Compound & Space group & Case & Method & Remark & Result \\
\hline
triclinic C$_{26}$H$_{18}$Se$_2$ & #2 & 2 GPa & r2SCAN+D3(BJ) & doubtful: two programs disagree under rVV10 & directional harmonic mean hole mass ⟨1/m$_h$*⟩⁻¹ 2.916 m₀ \\
PbBi2O6 & P-31m & - & HSE06 & - & enthalpy of formation -0.85 eV/atom \\
monoclinic S3 Se3 Ta1 V2 & #8 & - & PBEsol+DMFT & - & largest paramagnetic-state d-shell local moment at long times 0.692 μB; largest instantaneous d-shell moment m$_{inst}$ 1.897 μB; quasiparticle mass enhancement factor m*/m$_b$ 1.593 \\
Ni3Te4 & C2/m & - & LDA & - & V/N 19.5 Å³ per atom \\
tetragonal Hg1 Ni1 Pt4 & #123 & with the lattice vectors of Pt$_4$NiZn & HSEsol & - & N(E) within ~0.2 eV of E$_F$ 0.353 states/eV per atom; spin polarisation of the electronic states near the Fermi level -18.05 %; highest spin magnetic moment among all atomic sites 1.188 μB \\
TiNi4Al3 & I4/mmm & - & MACE-MPA-0 (machine-learned potential) & - & C$_{44}$ 97.06 GPa; Poisson's ratio ν$_H$ in the Hill approximation 0.344; polycrystalline longitudinal sound velocity 6.315 km s⁻¹; isotropic aggregate V$_S$ 3.083 km s⁻¹; Θ$_D$ (elastic) 445.4 K \\
triclinic C$_{10}$H$_{10}$Cl$_2$HgN$_6$O$_2$ & #2 & - & r2SCAN+D3(BJ) & - & enthalpy of formation -0.27 eV/atom \\
tetragonal Ge1 Hg1 Sr2 & #123 & P4/mmm ordered phase, 67% dissimilar pairs & PBEsol & - & calculated E$_{gap}$ 0.00 eV \\
rhombohedral ordered Mg$_{0.4}$Zn$_{0.6}$Se$_{0.6}$Te$_{0.4}$ & #160 & - & SevenNet-0 (machine-learned potential) & - & enthalpy of formation -0.79 eV/atom \\
tetragonal Fe6 Ni7 Pt1 & #123 & 3 GPa & PBEsol & doubtful: the average over energy may be far from the value at the Fermi level itself, and can even change the other way & N(E) within ~0.4 eV of E$_F$ 0.930 states/eV per atom \\
rhombohedral ordered Cd$_{0.375}$Zn$_{0.625}$Te & #160 & 1.5 GPa & r2SCAN & - & a 4.383 Å; cell parameter along the c axis 86.69 Å; theoretical density 5.819 g/cm³; mean NN distance 2.662 Å; minimum first-shell distance around Te 2.617 Å; distance from Te to its farthest first-shell neighbor 2.792 Å \\
tetragonal Fe1 Ru6 W1 & #123 & - & r2SCAN & not the ground state & isotropic aggregate V$_S$ 3.373 km s⁻¹; Θ$_D$ (elastic) 468.4 K \\